* CsAgHfTe2Se [P21/m]: r2SCAN+rVV10 shortest Hf–Se bond length 2.71 Å, shortest Ag–Te bond length 2.77 Å, shortest Cs–Se bond length 3.61 Å
* monoclinic SrGe₂O₃S₂ [P2₁/c]: r²SCAN Ge 4s orbital occupancy per atom 0.7, centroid of the occupied Ge 4s PDOS (E_VBM = 0) -8.92 eV, Ge 4p orbital occupancy per atom 1.2, centroid of the occupied Ge 4p PDOS (E_VBM = 0) -4.96 eV, O 2p orbital occupancy per atom 5.0, centroid of the occupied O 2p PDOS (E_VBM = 0) -3.92 eV
* rhombohedral Mg₄Rh₃Au [R3̄m]: r²SCAN Fermi-level density of states 0.37 per eV per atom
* rhombohedral Y₂MnIr₃ [R3̄m]: r²SCAN R at λ = 450 nm 55 %, R at λ = 550 nm 55 %, R at λ = 633 nm 56 %, R at λ = 650 nm 57 %
* tetragonal Ca₂IrSi₂ [P4/mbm]: r²SCAN ⟨V_Bader⟩(Ca) 13.3 Å^3, ⟨V_Bader⟩(Ir) 28.9 Å^3, ⟨V_Bader⟩(Si) 20.7 Å^3
* monoclinic Y₃Zn₄Si₂ [C2/m]: r²SCAN interband part of Im ε(ω) at a photon energy of 0.5 eV 41, interband part of Im ε(ω) at a photon energy of 0.75 eV 23, interband part of Im ε(ω) at a photon energy of 1 eV 22, interband part of Im ε(ω) at a photon energy of 1.25 eV 26, interband part of Im ε(ω) at a photon energy of 1.5 eV 22, interband part of Im ε(ω) at a photon energy of 2 eV 14
* monoclinic Tl₈Po₃ [C2/m]: r2SCAN+rVV10 partial DOS of Tl 6s states at EF per eV and Tl atom 0.034, partial DOS of Tl 6p states at EF per eV and Tl atom 0.22, partial DOS of Po 6p states at EF per eV and Po atom 0.18
* cubic TbOsGa₃ [Pm3̄m]: r²SCAN R at λ = 450 nm 53 %, R at λ = 550 nm 49 %, R at λ = 633 nm 51 %, R at λ = 650 nm 51 %
* CaLa9Sn2 [P4/mmm]: r²SCAN K0 31 GPa
* orthorhombic ZnVO₃ [Pnma]: r2SCAN+U largest sphere-integrated spin magnetic moment 0.80 Bohr magnetons, average spin splitting in the highest 1 eV of occupied states 0.016 eV, avg. spin splitting (CBM to CBM + 1 eV) 0.009 eV, E(best non-AM order) − E(best AM order) 5.9 meV per magnetic atom
* triclinic TbCoSn₂ [P1̄]: r²SCAN (remark: 4f moments left out) relative change in magnetic moment per unit volumetric strain, (dM/M)/(dV/V) 2.26, bulk modulus of elasticity 78.8 GPa
* hexagonal Ti₃Se₃S [P6₃/m]: r²SCAN ⟨V_Bader⟩(Ti) 10.0 Å^3, ⟨V_Bader⟩(Se) 28.9 Å^3, ⟨V_Bader⟩(S) 20.5 Å^3
* orthorhombic La₃Ni₂Sn₇ [Cmmm]: r²SCAN interband part of Im ε(ω) at a photon energy of 0.5 eV 91, interband part of Im ε(ω) at a photon energy of 0.75 eV 56, interband part of Im ε(ω) at a photon energy of 1 eV 40, interband part of Im ε(ω) at a photon energy of 1.25 eV 34, interband part of Im ε(ω) at a photon energy of 1.5 eV 25, interband part of Im ε(ω) at a photon energy of 2 eV 20
* monoclinic Sr₅Au₂Bi₅ [C2/m]: r2SCAN+rVV10 plasma frequency 2.19 eV, vF,rms 4.04 ×10⁵ m/s, ρ0λ product 45.5 ×10⁻¹⁶ Ω m², lowest Drude plasma frequency 1.32 eV, largest intraband plasma frequency 3.20 eV, best-axis ρλ 21.5 ×10⁻¹⁶ Ω m²
* tetragonal Sr₂CuFeO₃S [P4/nmm]: r2SCAN shifted to the HSE06 gap theoretical absorption edge offset above Eg 0.64 eV, optical absorption edge at 10 μm⁻¹ (direct transitions only) 3.66 eV, direct optical absorption coefficient α at λ = 589 nm 0.00 per μm, ideal PCE at 0.5 μm absorber thickness (direct transitions only) 6.2 %
* Tl3Sc2USe6 [C2/m]: r2SCAN+rVV10 me* 1.30 m_0